Relaxed structures from a DFT study of these cases:
- tetrakis(dimethylamido)hafnium adsorbed on a full inhibitor layer of butanethiol (bound by BuSH → C4H9S* + H*; 3.6 per nm²) on bare CoSi2(111), ending in a Si-Co-Si trilayer
- the reaction Hf(NMe2)4 → C8H23HfN4* + H* (by C-H scission; Hf(NMe2)4 = tetrakis(dimethylamido)hafnium) at a full inhibitor layer of butanethiol (bound by BuSH → C4H9S* + H*; 3.6 per nm²) on bare CoSi2(111), ending in a Si-Co-Si trilayer
- the reaction [C4H9S]* + Hf(NMe2)4 → NMe2* + [C4H9S]Hf(NMe2)3 (Hf(NMe2)4 = tetrakis(dimethylamido)hafnium) at a full inhibitor layer of butanethiol (bound by BuSH → C4H9S* + H*; 3.6 per nm²) on bare CoSi2(111), ending in a Si-Co-Si trilayer
- the reaction Hf(NMe2)4 → Hf(NMe2)3* + NMe2* (Hf(NMe2)4 = tetrakis(dimethylamido)hafnium) at a full inhibitor layer of butanethiol (bound by BuSH → C4H9S* + H*; 3.6 per nm²) on bare CoSi2(111), ending in a Si-Co-Si trilayer
- tetrakis(dimethylamido)hafnium adsorbed on a full inhibitor layer of butanethiol (bound by BuSH → C4H9S* + H*; 3.6 per nm²), less one molecule per cell, on bare CoSi2(111), ending in a Si-Co-Si trilayer
- the reaction Hf(NMe2)4 → C8H23HfN4* + H* (by C-H scission; Hf(NMe2)4 = tetrakis(dimethylamido)hafnium) at a full inhibitor layer of butanethiol (bound by BuSH → C4H9S* + H*; 3.6 per nm²), less one molecule per cell, on bare CoSi2(111), ending in a Si-Co-Si trilayer
- the reaction [C4H9S]* + Hf(NMe2)4 → NMe2* + [C4H9S]Hf(NMe2)3 (Hf(NMe2)4 = tetrakis(dimethylamido)hafnium) at a full inhibitor layer of butanethiol (bound by BuSH → C4H9S* + H*; 3.6 per nm²), less one molecule per cell, on bare CoSi2(111), ending in a Si-Co-Si trilayer
- the reaction Hf(NMe2)4 → Hf(NMe2)3* + NMe2* (Hf(NMe2)4 = tetrakis(dimethylamido)hafnium) at a full inhibitor layer of butanethiol (bound by BuSH → C4H9S* + H*; 3.6 per nm²), less one molecule per cell, on bare CoSi2(111), ending in a Si-Co-Si trilayer

They can include metastable forms and reference structures, such as a clean host or a free molecule. Learned potentials proposed many of the starting structures, and made any amorphous part.

A slab (C20Co27H54HfN4S3Si54), relaxed in r2SCAN+rVV10 with the first 27 atoms held:
163
Lattice="11.2586 0 0 -5.6293 9.7502 0 0 0 30" pbc="T T F"
Si 0 0 6
Si 3.753 0 6
Si 7.506 0 6
Si -1.876 3.25 6
Si 1.876 3.25 6
Si 5.629 3.25 6
Si -3.753 6.5 6
Si 0 6.5 6
Si 3.753 6.5 6
Co 0 2.167 6.766
Co 3.753 2.167 6.766
Co 7.506 2.167 6.766
Co -1.876 5.417 6.766
Co 1.876 5.417 6.766
Co 5.629 5.417 6.766
Co -3.753 8.667 6.766
Co 0 8.667 6.766
Co 3.753 8.667 6.766
Si 1.876 1.083 7.532
Si 5.629 1.083 7.532
Si 9.382 1.083 7.532
Si 0 4.333 7.532
Si 3.753 4.333 7.532
Si 7.506 4.333 7.532
Si -1.876 7.583 7.532
Si 1.876 7.583 7.532
Si 5.629 7.583 7.532
Si 0.004 2.158 9.03
Si 3.757 2.167 9.036
Si 7.492 2.153 9.027
Si -1.864 5.43 9.029
Si 1.874 5.432 9.027
Si 5.617 5.418 9.035
Si -3.765 8.671 9.038
Si 0.015 8.666 9.027
Si 3.739 8.684 9.023
Co 0.009 4.332 9.833
Co 7.513 4.323 9.811
Co -1.873 7.607 9.846
Co 1.891 1.077 9.875
Co 5.631 1.064 9.88
Co 9.367 1.083 9.863
Co 3.739 4.34 9.857
Co 1.895 7.594 9.88
Co 5.601 7.592 9.862
Si -0.005 0.007 10.64
Si 1.876 3.247 10.639
Si -1.873 3.257 10.607
Si 5.629 3.251 10.603
Si -3.753 6.501 10.562
Si 0.001 6.507 10.616
Si 3.761 0.002 10.682
Si 3.745 6.488 10.672
Si 1.875 9.748 10.683
Si 1.905 1.056 12.136
Si 9.337 1.128 12.11
Si 3.742 4.34 12.132
Si -0.009 4.35 12.074
Si 7.531 4.358 12.063
Si -1.898 7.601 12.115
Si 5.569 7.584 12.129
Si 5.634 1.078 12.155
Si 1.911 7.597 12.151
Co 7.474 6.514 12.844
Co 5.637 3.252 12.899
Co -0.001 6.492 12.94
Co -0.017 0.042 12.993
Co 1.859 3.23 13.027
Co -1.867 3.288 12.982
Co 3.776 0.011 13.128
Co 7.517 0 13.11
Co 3.745 6.447 13.105
Si -0.03 2.187 13.473
Si 3.802 2.23 13.521
Si 1.821 5.394 13.493
Si 5.712 5.362 13.518
Si -1.916 5.481 13.51
Si 0.019 8.596 13.48
Si 7.488 2.297 13.574
Si -3.838 8.6 13.555
Si 3.781 8.675 13.551
H -0.065 0.737 14.42
H -1.252 2.949 14.404
H 1.181 2.939 14.425
S 7.74 0.879 15.228
S -2.512 9.09 15.23
S 3.982 7.296 15.252
H 5.377 1.178 15.449
H 1.816 1.333 15.601
H 1.607 7.607 15.57
H 2.064 5.202 16.123
C 6.165 0.931 16.161
C 2.425 7.318 16.233
C 2.307 0.618 16.259
H -1.79 5.774 16.366
H 7.168 6.691 16.353
H 0.368 9.664 16.525
H -5.078 9.214 16.668
H 3.12 1.137 16.778
H -0.837 1.64 16.811
H 0.534 2.748 16.906
H 6.389 2.941 16.855
H -2.44 4.229 16.945
C 2.15 5.979 16.895
H 6.511 5.185 16.992
H 2.575 8.108 16.976
C -4.291 9.724 17.236
C 6.229 1.945 17.287
C -2.078 5.217 17.273
C 6.975 6.142 17.285
H 1.16 6.041 17.366
C -0.099 2.076 17.492
H 4.181 5.563 17.455
H 2.933 3.423 17.706
H -1.27 8.148 17.734
H 5.239 1.976 17.762
H -3.767 8.953 17.813
H 8.277 1.689 17.884
H -1.164 5.055 17.858
C 3.192 5.559 17.922
H 6.243 6.711 17.865
N -3.069 5.939 18.044
C 0.707 0.988 18.191
H -0.637 2.689 18.217
C 7.285 1.658 18.345
H 0.381 8.26 18.378
C 2.915 4.178 18.498
C -0.68 8.479 18.592
H 7.152 0.638 18.725
H 3.224 6.304 18.726
H -0.768 9.575 18.664
H 1.489 1.442 18.813
H 0.054 0.44 18.877
H 1.931 4.132 18.972
H 7.37 3.675 19.124
H 3.662 3.897 19.244
C 7.224 2.655 19.491
N -1.115 7.83 19.805
H 6.254 2.612 19.998
H -0.27 4.696 19.96
Hf -2.654 6.507 19.954
H 7.998 2.463 20.236
H 6.052 5.548 20.311
H 4.98 6.952 20.283
H -0.936 3.216 20.673
H 0.776 7.925 20.749
C 5.83 6.5 20.817
N 6.99 7.369 20.819
C -0.748 4.288 20.857
C -0.278 8.19 20.93
H 5.914 9.177 21.013
H -0.309 9.272 21.131
N -1.958 5.013 21.172
H -3.626 9.259 21.433
C -4.515 8.627 21.48
H -0.011 4.351 21.673
H 5.492 6.254 21.835
H -0.6 7.671 21.837
H 8.426 3.464 22.327
C -2.562 4.53 22.393
H -4.778 8.485 22.539
H 7.787 5.091 22.622
H -1.88 4.634 23.252

A slab (C12Co27H30S3Si54), relaxed in r2SCAN+rVV10 with the first 27 atoms held:
126
Lattice="11.2586 0 0 -5.6293 9.7502 0 0 0 27.5" pbc="T T F"
Si 0 0 6
Si 3.753 0 6
Si 7.506 0 6
Si -1.876 3.25 6
Si 1.876 3.25 6
Si 5.629 3.25 6
Si -3.753 6.5 6
Si 0 6.5 6
Si 3.753 6.5 6
Co 0 2.167 6.766
Co 3.753 2.167 6.766
Co 7.506 2.167 6.766
Co -1.876 5.417 6.766
Co 1.876 5.417 6.766
Co 5.629 5.417 6.766
Co -3.753 8.667 6.766
Co 0 8.667 6.766
Co 3.753 8.667 6.766
Si 1.876 1.083 7.532
Si 5.629 1.083 7.532
Si 9.382 1.083 7.532
Si 0 4.333 7.532
Si 3.753 4.333 7.532
Si 7.506 4.333 7.532
Si -1.876 7.583 7.532
Si 1.876 7.583 7.532
Si 5.629 7.583 7.532
Si 0.004 2.159 9.03
Si 3.758 2.168 9.035
Si 7.49 2.153 9.027
Si -1.864 5.43 9.029
Si 1.873 5.433 9.027
Si 5.617 5.418 9.036
Si -3.763 8.672 9.038
Si 0.014 8.666 9.026
Si 3.739 8.683 9.024
Co 0.008 4.333 9.833
Co 7.513 4.323 9.812
Co -1.873 7.606 9.849
Co 1.893 1.078 9.873
Co 5.63 1.064 9.881
Co 9.365 1.083 9.861
Co 3.74 4.341 9.856
Co 1.894 7.595 9.88
Co 5.603 7.592 9.859
Si -0.004 0.008 10.633
Si 1.876 3.249 10.637
Si -1.874 3.257 10.608
Si 5.629 3.252 10.604
Si -3.752 6.499 10.563
Si 0.001 6.507 10.619
Si 3.761 0 10.684
Si 3.745 6.489 10.67
Si 1.873 9.748 10.684
Si 1.907 1.058 12.133
Si 9.334 1.129 12.108
Si 3.743 4.341 12.131
Si -0.012 4.353 12.075
Si 7.533 4.357 12.066
Si -1.897 7.6 12.12
Si 5.572 7.585 12.124
Si 5.632 1.077 12.158
Si 1.908 7.597 12.152
Co 7.476 6.514 12.846
Co 5.636 3.251 12.901
Co -0.001 6.491 12.945
Co -0.017 0.044 12.981
Co 1.859 3.232 13.024
Co -1.869 3.285 12.983
Co 3.774 0.012 13.137
Co 7.512 -0.001 13.112
Co 3.748 6.45 13.096
Si -0.029 2.188 13.465
Si 3.802 2.231 13.522
Si 1.826 5.396 13.492
Si 5.712 5.362 13.516
Si -1.916 5.479 13.523
Si 0.016 8.597 13.488
Si 3.781 8.679 13.538
Si 7.485 2.293 13.579
Si -3.842 8.602 13.552
H -0.065 0.741 14.407
H -1.25 2.942 14.4
H 1.175 2.945 14.417
S 7.735 0.871 15.236
S 4.021 7.305 15.231
S -2.544 9.103 15.242
H 5.374 1.191 15.502
H 1.828 1.384 15.566
H 1.655 7.591 15.614
H 2.102 5.196 16.115
C 2.252 0.642 16.239
C 6.176 0.944 16.2
C 2.494 7.303 16.25
H -5.218 9.342 16.544
H 0.373 9.683 16.584
H -0.888 1.831 16.747
H 3.053 1.124 16.81
H 0.562 2.831 16.839
H 6.491 2.953 16.871
C 2.254 5.951 16.899
H 2.658 8.084 16.999
C 1.205 0.033 17.156
C 6.279 1.972 17.313
H 4.309 5.447 17.282
C -0.118 2.209 17.426
H 1.303 6.009 17.443
H 2.977 3.37 17.625
H -3.976 8.962 17.725
H 5.29 2.054 17.781
C 3.363 5.484 17.833
H 8.295 1.525 17.913
C 0.608 1.062 18.119
H -0.607 2.863 18.152
C 7.313 1.639 18.382
C 3.062 4.114 18.422
H 3.499 6.22 18.633
H -0.088 0.541 18.784
H 7.069 0.668 18.828
H 1.403 1.461 18.76
H 7.645 3.677 19.035
H 2.116 4.116 18.969
H 3.848 3.788 19.105
C 7.387 2.706 19.465
H 6.426 2.817 19.974
H 8.137 2.463 20.219

A slab (C12Co27H30S3Si54), relaxed in r2SCAN+rVV10 with the first 27 atoms held:
126
Lattice="11.2586 0 0 -5.6293 9.7502 0 0 0 27.5" pbc="T T F"
Si 0 0 6
Si 3.753 0 6
Si 7.506 0 6
Si -1.876 3.25 6
Si 1.876 3.25 6
Si 5.629 3.25 6
Si -3.753 6.5 6
Si 0 6.5 6
Si 3.753 6.5 6
Co 0 2.167 6.766
Co 3.753 2.167 6.766
Co 7.506 2.167 6.766
Co -1.876 5.417 6.766
Co 1.876 5.417 6.766
Co 5.629 5.417 6.766
Co -3.753 8.667 6.766
Co 0 8.667 6.766
Co 3.753 8.667 6.766
Si 1.876 1.083 7.532
Si 5.629 1.083 7.532
Si 9.382 1.083 7.532
Si 0 4.333 7.532
Si 3.753 4.333 7.532
Si 7.506 4.333 7.532
Si -1.876 7.583 7.532
Si 1.876 7.583 7.532
Si 5.629 7.583 7.532
Si 0.003 2.158 9.03
Si 3.756 2.167 9.036
Si 7.491 2.152 9.028
Si -1.863 5.431 9.029
Si 1.873 5.434 9.027
Si 5.617 5.419 9.036
Si -3.764 8.672 9.038
Si 0.013 8.665 9.026
Si 3.739 8.683 9.024
Co 0.009 4.333 9.83
Co 7.514 4.324 9.81
Co -1.873 7.607 9.848
Co 1.891 1.077 9.875
Co 5.63 1.062 9.88
Co 9.366 1.082 9.864
Co 3.739 4.341 9.854
Co 1.893 7.595 9.88
Co 5.602 7.593 9.862
Si -0.005 0.007 10.638
Si 1.875 3.249 10.637
Si -1.873 3.257 10.604
Si 5.629 3.252 10.597
Si -3.753 6.5 10.563
Si 0.001 6.508 10.619
Si 3.76 0 10.685
Si 3.745 6.49 10.671
Si 1.873 9.747 10.685
Si 1.904 1.056 12.137
Si 9.334 1.127 12.111
Si 3.743 4.342 12.129
Si -0.01 4.353 12.071
Si 7.533 4.359 12.064
Si -1.899 7.6 12.119
Si 5.568 7.586 12.13
Si 5.631 1.075 12.156
Si 1.908 7.599 12.153
Co 7.473 6.513 12.846
Co 5.64 3.251 12.889
Co -0.003 6.492 12.944
Co -0.019 0.042 12.99
Co 1.859 3.232 13.022
Co -1.864 3.29 12.974
Co 3.774 0.013 13.139
Co 3.745 6.45 13.095
Co 1.879 9.748 13.118
Si -0.03 2.189 13.47
Si 3.804 2.234 13.515
Si 1.824 5.394 13.486
Si 5.708 5.361 13.515
Si -1.918 5.481 13.521
Si 0.012 8.597 13.49
Si 7.496 2.29 13.558
Si -3.838 8.599 13.555
Si 3.779 8.676 13.552
H -0.075 0.745 14.415
H -1.249 2.952 14.397
H 1.172 2.954 14.42
S 7.715 0.905 15.243
S 3.973 7.286 15.246
S -2.538 9.098 15.246
H 5.348 1.261 15.489
H 1.805 1.366 15.525
H 1.597 7.591 15.521
H 2.299 5.155 16.095
C 2.221 0.632 16.213
C 6.174 1.176 16.198
C 2.406 7.3 16.196
H 6.591 3.265 16.371
H 0.008 5.947 16.464
H -5.146 9.16 16.483
H 6.016 0.281 16.807
H 3.002 1.125 16.795
C 2.119 5.947 16.834
H 2.537 8.087 16.942
H -0.202 1.711 17.025
C 6.314 2.437 17.034
H 4.239 2.968 17.009
C 1.142 0.031 17.097
C 0.676 5.844 17.326
H 0.517 4.837 17.723
H 2.823 5.766 17.653
C 0.313 1.116 17.788
H 7.131 2.321 17.755
C 5.021 2.799 17.758
H -4.031 9.122 17.844
H 5.456 4.906 18.003
H 0.358 7.892 17.988
H 1.839 2.636 18.125
H 10.786 0.627 18.373
H 4.69 1.957 18.378
C 0.31 6.875 18.385
C 5.177 4.046 18.618
C 1.129 2.032 18.694
H -0.708 6.72 18.748
H 4.249 4.29 19.138
H 0.483 2.72 19.244
H 0.986 6.82 19.244
H 1.699 1.453 19.427
H 5.956 3.909 19.371

A slab (C20Co27H54HfN4S3Si54), relaxed in r2SCAN+rVV10 with the first 27 atoms held:
163
Lattice="11.2586 0 0 -5.6293 9.7502 0 0 0 30" pbc="T T F"
Si 0 0 6
Si 3.753 0 6
Si 7.506 0 6
Si -1.876 3.25 6
Si 1.876 3.25 6
Si 5.629 3.25 6
Si -3.753 6.5 6
Si 0 6.5 6
Si 3.753 6.5 6
Co 0 2.167 6.766
Co 3.753 2.167 6.766
Co 7.506 2.167 6.766
Co -1.876 5.417 6.766
Co 1.876 5.417 6.766
Co 5.629 5.417 6.766
Co -3.753 8.667 6.766
Co 0 8.667 6.766
Co 3.753 8.667 6.766
Si 1.876 1.083 7.532
Si 5.629 1.083 7.532
Si 9.382 1.083 7.532
Si 0 4.333 7.532
Si 3.753 4.333 7.532
Si 7.506 4.333 7.532
Si -1.876 7.583 7.532
Si 1.876 7.583 7.532
Si 5.629 7.583 7.532
Si 0.002 2.161 9.021
Si 3.767 2.172 9.039
Si 7.493 2.162 9.022
Si -1.88 5.424 9.025
Si 1.886 5.421 9.028
Si 5.627 5.422 9.031
Si -3.762 8.666 9.027
Si 0.015 8.669 9.027
Si 3.743 8.681 9.014
Co 0 4.334 9.82
Co 7.495 4.324 9.848
Co -1.877 7.601 9.839
Co 1.889 1.073 9.852
Co 5.64 1.075 9.905
Co 9.366 1.085 9.855
Co 3.769 4.345 9.897
Co 1.901 7.584 9.884
Co 5.603 7.592 9.86
Si 11.251 0.01 10.603
Si 1.872 3.25 10.594
Si 9.377 3.257 10.596
Si -3.754 6.504 10.584
Si -0.007 6.509 10.594
Si -1.871 9.747 10.649
Si 5.641 3.243 10.669
Si 3.756 6.501 10.657
Si 1.886 9.738 10.654
Si -0.026 4.353 12.044
Si 1.878 1.035 12.092
Si 9.354 1.112 12.088
Si 7.521 4.372 12.103
Si -1.906 7.595 12.1
Si 1.914 7.579 12.145
Si 5.599 7.614 12.109
Si 5.678 1.065 12.166
Si 3.786 4.378 12.161
Co -0.002 6.485 12.923
Co 7.478 6.529 12.889
Co -0.015 0.05 12.99
Co 1.87 3.241 12.962
Co -1.876 3.278 12.978
Co 5.657 3.213 13.076
Co -1.86 9.746 13.1
Co 1.917 9.7 13.123
Co 3.772 6.479 13.168
Si 3.747 2.166 13.321
Si -0.026 2.204 13.418
Si 1.814 5.402 13.44
Si 0.007 8.582 13.438
Si 7.543 2.177 13.512
Si -1.903 5.485 13.505
Si 3.816 8.68 13.496
Si 5.702 5.454 13.554
Si -3.85 8.617 13.579
H 1.149 3.013 14.344
H -0.035 0.787 14.384
H -1.241 2.952 14.392
N 5.669 4.246 14.919
H 3.572 4.149 15.102
S 7.716 0.804 15.28
H 2.228 1.812 15.343
H 7.735 4.462 15.277
S -2.589 9.303 15.271
H 5.342 1.039 15.401
S 3.943 7.231 15.417
H 1.589 7.58 15.43
C 4.47 3.99 15.692
C 6.827 4.16 15.796
H 0.26 9.258 16.048
C 6.07 0.586 16.076
C 2.381 1.052 16.106
H 4.476 2.973 16.086
H 6.959 3.152 16.19
H 1.984 5.208 16.17
H -3.229 6.52 16.225
C 2.296 7.326 16.227
H 0.338 0.434 16.33
H 0.707 2.973 16.446
H 4.412 4.657 16.573
H -0.219 6.171 16.639
H 3.207 1.389 16.739
H 6.695 4.817 16.67
C 1.113 0.922 16.931
C 1.9 6.027 16.892
H 2.347 8.153 16.935
H 9.785 1.928 17.165
H -2.174 7.479 17.232
C 0.645 2.329 17.331
C -2.956 6.717 17.263
C 5.888 1.088 17.502
H 5.748 2.171 17.52
C 0.488 6.03 17.465
H -2.521 5.803 17.701
H 2.602 5.812 17.712
Hf 5.283 6.587 17.75
H 1.28 0.296 17.811
H 4.936 0.656 17.843
C -0.78 2.401 17.867
H 0.296 5.034 17.87
H 4.557 9.352 17.859
H -1.102 3.438 17.988
N -4.088 7.198 18.048
H 1.35 2.751 18.06
H 0.157 8.073 18.137
H 1.74 9.477 18.243
H 7.819 1.404 18.386
C 6.977 0.713 18.495
C 0.262 7.071 18.554
H -0.88 1.911 18.837
H 4.315 3.049 18.774
H 3.276 4.471 18.843
N 5.346 4.907 18.887
C 4.428 9.114 18.919
H -2.961 8.679 19.041
H 6.845 3.419 19.068
H -0.647 6.86 19.12
N 4.356 7.683 19.139
C 4.216 4.054 19.207
H 7.392 5.074 19.344
H 1.099 7.09 19.261
C -3.615 7.824 19.268
H 3.515 9.61 19.251
C 6.559 4.39 19.494
H 5.265 9.567 19.47
C 6.476 0.695 19.934
H -3.02 7.118 19.868
H -4.443 8.17 19.886
H 0.093 9.664 20.065
H 6.016 1.645 20.211
H 4.118 3.928 20.296
C 3.964 7.378 20.496
H 7.285 0.501 20.643
H 6.426 4.244 20.576
H 3.926 6.301 20.655
H 2.975 7.803 20.722
H 4.671 7.806 21.223

A slab (C20Co27H54HfN4S3Si54), relaxed in r2SCAN+rVV10 with the first 27 atoms held:
163
Lattice="11.2586 0 0 -5.6293 9.7502 0 0 0 30" pbc="T T F"
Si 0 0 6
Si 3.753 0 6
Si 7.506 0 6
Si -1.876 3.25 6
Si 1.876 3.25 6
Si 5.629 3.25 6
Si -3.753 6.5 6
Si 0 6.5 6
Si 3.753 6.5 6
Co 0 2.167 6.766
Co 3.753 2.167 6.766
Co 7.506 2.167 6.766
Co -1.876 5.417 6.766
Co 1.876 5.417 6.766
Co 5.629 5.417 6.766
Co -3.753 8.667 6.766
Co 0 8.667 6.766
Co 3.753 8.667 6.766
Si 1.876 1.083 7.532
Si 5.629 1.083 7.532
Si 9.382 1.083 7.532
Si 0 4.333 7.532
Si 3.753 4.333 7.532
Si 7.506 4.333 7.532
Si -1.876 7.583 7.532
Si 1.876 7.583 7.532
Si 5.629 7.583 7.532
Si 0.002 2.162 9.023
Si 3.768 2.173 9.04
Si 7.492 2.164 9.022
Si -1.881 5.425 9.026
Si 1.885 5.421 9.028
Si 5.627 5.422 9.03
Si -3.76 8.666 9.028
Si 0.015 8.668 9.029
Si 3.742 8.679 9.015
Co 0 4.336 9.821
Co 7.494 4.326 9.849
Co -1.877 7.601 9.842
Co 1.89 1.074 9.85
Co 5.64 1.075 9.905
Co 9.364 1.085 9.853
Co 3.768 4.345 9.896
Co 1.9 7.583 9.885
Co 5.604 7.591 9.858
Si 11.251 0.01 10.6
Si 1.871 3.251 10.595
Si 9.376 3.258 10.595
Si -3.756 6.505 10.59
Si -0.007 6.508 10.6
Si -1.871 9.746 10.65
Si 5.639 3.244 10.67
Si 3.757 6.502 10.658
Si 1.886 9.737 10.656
Si -0.023 4.356 12.046
Si 1.879 1.036 12.09
Si 9.353 1.112 12.085
Si 7.518 4.374 12.104
Si -1.906 7.594 12.104
Si 1.917 7.575 12.15
Si 5.601 7.615 12.106
Si 5.677 1.064 12.167
Si 3.782 4.38 12.162
Co -0.001 6.484 12.932
Co 7.479 6.531 12.897
Co -0.014 0.052 12.98
Co 1.869 3.241 12.962
Co -1.877 3.279 12.974
Co 5.652 3.213 13.077
Co -1.861 9.747 13.103
Co 1.918 9.701 13.122
Co 3.777 6.48 13.161
Si 3.746 2.167 13.322
Si -0.027 2.203 13.412
Si 0.007 8.583 13.437
Si 7.54 2.179 13.506
Si 1.817 5.401 13.465
Si -1.904 5.484 13.509
Si 3.82 8.679 13.493
Si 5.703 5.451 13.557
Si -3.852 8.621 13.581
H 1.142 3.012 14.341
H -0.04 0.784 14.374
H -1.244 2.948 14.387
N 5.661 4.243 14.919
H 3.561 4.176 15.13
S 7.709 0.814 15.277
H 2.267 1.845 15.341
H 7.734 4.423 15.265
S -2.601 9.318 15.278
H 5.337 1.044 15.399
S 3.983 7.236 15.417
H 1.618 7.474 15.413
C 4.465 4.007 15.709
C 6.823 4.152 15.793
H 0.25 9.246 16.009
C 6.061 0.573 16.065
C 2.385 1.08 16.105
H 4.465 2.989 16.102
H 6.935 3.148 16.202
H -3.164 6.491 16.165
C 2.347 7.42 16.227
H 0.32 0.525 16.289
H 0.836 3.066 16.438
H 4.436 4.68 16.583
H 6.705 4.827 16.653
H 2.126 5.329 16.726
H 2.37 8.382 16.737
H 3.206 1.394 16.755
C 1.098 0.986 16.904
H -0.116 6.033 16.938
H 9.808 2.097 16.982
H -2.042 7.412 17.129
C 1.994 6.311 17.193
C -2.867 6.699 17.194
C 0.669 2.409 17.3
C 5.869 1.036 17.502
H 5.773 2.123 17.552
C -0.789 2.558 17.721
H -2.484 5.774 17.653
C 0.555 6.449 17.695
Hf 5.388 6.716 17.736
H 1.233 0.354 17.784
H 4.893 0.632 17.809
H -1.065 3.614 17.787
H 0.296 7.512 17.774
H 4.526 9.499 17.872
N -3.959 7.273 17.975
H 1.337 2.776 18.091
H 2.666 6.37 18.062
H 1.571 9.303 18.313
H 7.821 1.188 18.362
C 6.916 0.591 18.509
H -0.992 2.105 18.694
H 4.396 3.181 18.741
H 3.369 4.614 18.762
H -2.757 8.782 18.822
N 5.441 5.027 18.855
C 4.473 9.256 18.937
H 6.921 3.514 18.99
H 0.642 4.733 19.023
C 0.347 5.784 19.048
C -3.431 7.969 19.132
C 4.293 4.193 19.159
N 4.536 7.826 19.163
H 7.485 5.155 19.33
H 3.536 9.668 19.317
H 10.922 0.034 19.447
C 6.644 4.474 19.449
H -0.698 5.826 19.362
H -4.229 8.389 19.743
H 0.948 6.279 19.817
H -2.84 7.291 19.767
C 6.424 0.704 19.947
H 5.586 0.021 20.118
H 6.075 1.713 20.173
H 4.166 4.082 20.246
H 6.501 4.291 20.524
C 4.203 7.501 20.533
H 7.208 0.455 20.665
H 4.28 6.43 20.704
H 3.18 7.827 20.774
H 4.877 8.012 21.237

A slab (C20Co27H54HfN4S3Si54), relaxed in r2SCAN+rVV10 with the first 27 atoms held:
163
Lattice="11.2586 0 0 -5.6293 9.7502 0 0 0 30" pbc="T T F"
Si 0 0 6
Si 3.753 0 6
Si 7.506 0 6
Si -1.876 3.25 6
Si 1.876 3.25 6
Si 5.629 3.25 6
Si -3.753 6.5 6
Si 0 6.5 6
Si 3.753 6.5 6
Co 0 2.167 6.766
Co 3.753 2.167 6.766
Co 7.506 2.167 6.766
Co -1.876 5.417 6.766
Co 1.876 5.417 6.766
Co 5.629 5.417 6.766
Co -3.753 8.667 6.766
Co 0 8.667 6.766
Co 3.753 8.667 6.766
Si 1.876 1.083 7.532
Si 5.629 1.083 7.532
Si 9.382 1.083 7.532
Si 0 4.333 7.532
Si 3.753 4.333 7.532
Si 7.506 4.333 7.532
Si -1.876 7.583 7.532
Si 1.876 7.583 7.532
Si 5.629 7.583 7.532
Si 0.004 2.161 9.022
Si 3.767 2.173 9.039
Si 7.492 2.161 9.022
Si -1.883 5.425 9.027
Si 1.887 5.419 9.029
Si 5.625 5.422 9.03
Si -3.762 8.668 9.027
Si 0.014 8.67 9.028
Si 3.743 8.68 9.014
Co 0.001 4.335 9.818
Co 7.492 4.323 9.848
Co -1.879 7.603 9.841
Co 1.89 1.075 9.855
Co 5.638 1.077 9.906
Co 9.369 1.085 9.851
Co 3.769 4.343 9.901
Co 1.901 7.583 9.88
Co 5.603 7.593 9.861
Si -0.006 0.01 10.605
Si 1.871 3.251 10.6
Si 9.375 3.257 10.591
Si -3.755 6.502 10.586
Si -0.008 6.51 10.592
Si 5.64 3.243 10.676
Si 3.756 6.501 10.658
Si -1.87 9.748 10.652
Si 1.885 9.739 10.65
Si -0.03 4.357 12.041
Si 1.883 1.04 12.098
Si 9.358 1.112 12.081
Si 7.518 4.37 12.104
Si -1.909 7.597 12.103
Si 1.913 7.58 12.141
Si 5.601 7.611 12.108
Si 5.672 1.068 12.17
Si 3.789 4.372 12.167
Co -0.004 6.489 12.919
Co 7.476 6.522 12.889
Co -0.01 0.048 12.993
Co 1.869 3.246 12.973
Co -1.876 3.278 12.968
Co 3.771 0.002 13.111
Co 5.655 3.212 13.091
Co 1.921 9.698 13.102
Co 3.771 6.477 13.17
Si -0.029 2.207 13.412
Si 3.744 2.169 13.354
Si 1.814 5.407 13.426
Si 0.01 8.586 13.444
Si 7.545 2.175 13.507
Si -1.902 5.485 13.508
Si 3.819 8.677 13.487
Si 5.699 5.45 13.565
Si -3.843 8.605 13.577
H 1.128 3.058 14.349
H -0.055 0.801 14.38
H -1.249 2.957 14.382
N 5.67 4.247 14.94
S 7.749 0.779 15.245
H 3.573 4.118 15.17
H 1.955 1.689 15.274
H 7.744 4.452 15.271
S -2.587 9.305 15.264
S 3.941 7.222 15.419
H 1.609 7.644 15.426
H 5.413 1.215 15.649
C 4.489 4.003 15.744
C 6.839 4.163 15.802
H 1.725 5.265 15.971
H 0.219 9.311 16.024
C 2.217 0.984 16.057
C 6.162 0.6 16.153
H 4.529 3.005 16.192
H 6.962 3.156 16.203
C 2.289 7.315 16.218
H 0.277 0.127 16.255
H -3.148 6.521 16.386
H 0.331 2.707 16.612
H 4.436 4.713 16.593
H 2.996 1.457 16.661
H 6.724 4.831 16.673
C 1.796 5.998 16.782
H -0.194 6.784 16.803
C 0.987 0.668 16.887
H 2.344 8.094 16.98
C 0.348 1.96 17.414
C 0.433 6.16 17.45
C -2.913 6.794 17.417
H -2.165 7.589 17.353
H -0.064 5.186 17.493
H 2.507 5.596 17.513
C 6.313 0.908 17.633
H 1.239 0.009 17.721
H -0.701 1.779 17.667
H 4.209 9.348 17.687
H 6.472 1.979 17.796
Hf 5.316 6.647 17.755
H -2.45 5.931 17.921
H 7.215 0.412 18.002
N -4.082 7.273 18.142
H 4.225 0.998 18.193
H -0.729 9.14 18.182
H 2.129 2.714 18.394
C 5.121 0.426 18.457
C 1.082 2.517 18.627
H 4.419 3.155 18.751
H 3.363 4.572 18.809
H 1.078 7.699 18.845
C 4.081 9.149 18.756
N 5.423 5.011 18.945
C 0.538 6.749 18.851
H 0.639 3.451 18.981
H 3.068 9.466 19.032
N 4.282 7.747 19.07
H -3.024 8.8 19.142
C 4.289 4.149 19.202
H 10.413 0.042 19.307
H 6.849 3.491 19.307
H -0.446 6.93 19.292
H 7.46 5.145 19.449
C -3.681 7.947 19.362
H 1.062 1.802 19.457
H 1.083 6.07 19.514
C 6.596 4.51 19.633
H -4.548 8.309 19.915
C 5.369 0.522 19.956
H -3.115 7.269 20.021
H 0.603 9.668 20.247
H 5.569 1.551 20.261
H 4.14 3.999 20.282
C 3.941 7.474 20.449
H 4.508 0.166 20.527
H 2.885 7.709 20.646
H 6.426 4.466 20.719
H 4.116 6.426 20.688
H 4.542 8.089 21.136
